Computed values

Within DFT-r2SCAN, Ir Σ11(113) GB + N (interstitial, site 3) is found to have a segregation energy per defect of -1.25 eV and an excess volume per unit area of 0.742 Å.
oxygen on Co(0001), after 30 L of O2 at 400 K was studied in r2SCAN (VASP), where its adsorption energy of the last-adsorbed oxygen atoms equals -2.35 eV and its average E_ads of O equals -2.61 eV.
the Ru (11-24) GB + S interstitial (site #2) was studied in r2SCAN (VASP, on a learned potential's structure, coarse mesh, grain ang: 14, relaxed ang: 9), where its segregation energy per defect equals -1.95 eV and its grain boundary energy per unit area equals 1.04 J m-2.
Within CCSD(T) at the basis limit, the pathway for Al(CH3) insertion into the H3Si-SiH2OH bond is found to have an insertion barrier ΔE‡ of 61.61 kJ/mol, a reaction energy E_rxn of -105.94 kJ/mol and an attacker singlet/triplet gap of 205.22 kJ/mol.